Calculated properties

## TaSr7O8 (Fmm2), dopants close together
DFT (PBEsol) results
shortest distance between the two Ta atoms: 2.848 Å

## TaIr8Al27 (C2/m), middle pair
r2SCAN meta-GGA results
shortest distance between the two Ta atoms: 6.293 Å

## Ti9Ta2Pd16 (Fmm2), far pair
r2SCAN meta-GGA results
shortest distance between the two Ta atoms: 3.812 Å